Calculated properties

| Formula | Space group | Theory | Remark | Result |
|---|---|---|---|---|
| In3AsSb2 | P3m1 | GGA-PBEsol | doubtful | elastic constant C44 17.26 GPa; Poisson's ratio (Hill) 0.297; Vickers hardness (empirical model) 3.236 GPa; isotropic aggregate VP 3.627 km s⁻¹; S-wave velocity of the polycrystalline material 1.947 km s⁻¹; Debye characteristic temperature from elastic data 202.9 K |
| LiBeBi intermetallic | P63/mmc | PET-MAD-S 1.6 (machine-learned potential) | - | elastic constant C44 7.13 GPa; Poisson's ratio (Hill) 0.263 |
| rock-salt ScS | Fm-3m | GGA-PBEsol | - | elastic constant C44 36.38 GPa; Poisson's ratio (Hill) 0.270; isotropic aggregate VP 7.175 km s⁻¹; S-wave velocity of the polycrystalline material 4.029 km s⁻¹; Debye characteristic temperature from elastic data 518.9 K |
| Ti2Si2MoC5 | R3m | PET-MAD-S 1.6 (machine-learned potential) | - | elastic constant C44 68.51 GPa |
| Ga7As6Sb | I-4m2 | PET-OMat-S (machine-learned potential) | - | elastic constant C44 45.51 GPa |
| V2SiN2S2 | P-6m2 | GGA-PBE | doubtful | elastic constant C44 123.6 GPa; Poisson's ratio (Hill) 0.234; isotropic aggregate VP 8.729 km s⁻¹; S-wave velocity of the polycrystalline material 5.145 km s⁻¹; Debye characteristic temperature from elastic data 747.8 K |
| SrPbNb2O6 (strontium lead niobium oxide) | P4/mmm | SevenNet-l3i5 (machine-learned potential) | - | elastic constant C44 40.25 GPa; Poisson's ratio (Hill) 0.325; isotropic aggregate VP 5.955 km s⁻¹; S-wave velocity of the polycrystalline material 3.030 km s⁻¹; Debye characteristic temperature from elastic data 421.8 K |
| ZnMgGe2O6 | R3 | rigid-ion Morse (force field) | - | elastic constant C44 59.97 GPa; Poisson's ratio (Hill) 0.295; isotropic aggregate VP 7.433 km s⁻¹; S-wave velocity of the polycrystalline material 4.004 km s⁻¹; Debye characteristic temperature from elastic data 621.4 K |
| Ge2SeS | P4/mmm | PET-OMat-S (machine-learned potential) | - | elastic constant C44 20.89 GPa; Poisson's ratio (Hill) 0.285; isotropic aggregate VP 4.806 km s⁻¹; S-wave velocity of the polycrystalline material 2.634 km s⁻¹; Debye characteristic temperature from elastic data 314.3 K |
| Mn6IrNiN2 (manganese iridium nickel nitride) | P4/mmm | MACE-MPA-0 (machine-learned potential) | - | elastic constant C44 104.1 GPa |
| anti-Ruddlesden-Popper Sr4Sb2O | I4/mmm | MACE-MPA-0+D3(BJ) (machine-learned potential) | - | elastic constant C44 22.85 GPa; Poisson's ratio (Hill) 0.232; isotropic aggregate VP 4.132 km s⁻¹; S-wave velocity of the polycrystalline material 2.440 km s⁻¹; Debye characteristic temperature from elastic data 259.6 K |
| Zr3GeO8 | R-3m | SevenNet-0 (machine-learned potential) | - | elastic constant C44 143.4 GPa; Poisson's ratio (Hill) 0.332; isotropic aggregate VP 7.262 km s⁻¹; S-wave velocity of the polycrystalline material 3.645 km s⁻¹; Debye characteristic temperature from elastic data 548.5 K |
| Si5Ge7 | P3 | LDA | - | elastic constant C44 47.77 GPa |
| Ba2TaOsO6 | P4/mmm | MACE-MPA-0 (machine-learned potential) | - | elastic constant C44 73.41 GPa; Poisson's ratio (Hill) 0.324; isotropic aggregate VP 5.390 km s⁻¹; S-wave velocity of the polycrystalline material 2.753 km s⁻¹; Debye characteristic temperature from elastic data 381.7 K |
| Pt2RhCu9 intermetallic | P4/mmm | MACE-MPA-0 (machine-learned potential) | - | elastic constant C44 90.26 GPa |
| SiNbN2 | P3m1 | MACE-MPA-0 (machine-learned potential) | - | elastic constant C44 88.92 GPa; Poisson's ratio (Hill) 0.308; isotropic aggregate VP 8.194 km s⁻¹; S-wave velocity of the polycrystalline material 4.313 km s⁻¹; Debye characteristic temperature from elastic data 639.4 K |